Compound  Space group  Case  Functional  ΔHf [eV per atom]  experiment
orthorhombic-I HfO2  -  -  r²SCAN  -3.8  HfO2 (phase not stated): formation enthalpy -1140 kJ/mol (298 K)
Ba2MnO3  C2/c  -  r2SCAN+U  -2.6  -
Ga0.933Ru0.067As  F-43m, cubic  random alloy  r²SCAN  -0.4  -
PbSnIBr3  Cmcm, orthorhombic  -  r2SCAN+rVV10  -0.8  -